DFT results

Calculations on Al2CO (space group Pmc21) with HSE06 yield a magnetic moment of 0.00 μB per atom.
With r2SCAN+rVV10, we obtain for Ba2AuO2I (space group No. 139) a magnetic moment of 0.00 μB per atom.
Calculations on LaIr3B2 (space group No. 191) with r2SCAN yield a magnetic moment of 0.00 μB per atom.
With r2SCAN, we obtain for MnAl12 (space group No. 204) a magnetic moment of 0.00 μB per atom.
With rev-vdW-DF2, we obtain for SrAuI (space group No. 166) a magnetic moment of 0.00 μB per atom.
With r2SCAN, we obtain for YNbSi (space group No. 129) a magnetic moment of 0.22 μB per atom.
Calculations on BiHfF7 (space group No. 102) with r2SCAN yield a magnetic moment of 0.00 μB per atom.
With r2SCAN+U, we obtain for Ag2MnTeO6 (space group No. 163) (remark: the magnetic order is undecided) a magnetic moment of 0.00 μB per atom.
With r2SCAN, we obtain for Cs4Zr6SbTe11 (space group Pm) a magnetic moment of 0.00 μB per atom.
Calculations on PtB (space group No. 194) with r2SCAN yield a magnetic moment of 0.00 μB per atom.
With r2SCAN, we obtain for CaPtH4 (space group No. 140) a magnetic moment of 0.00 μB per atom.
With r2SCAN+rVV10, we obtain for RbZr4N5 (space group P63mc) a magnetic moment of 0.00 μB per atom.